| Formula | Functional | Remark | Near-Fermi-level density of states (DOS, window half-width ≈ 0.2 eV) [states/eV per atom] |
|---|---|---|---|
| L10 NiCu | DFT (PBE) | doubtful | 1.083 |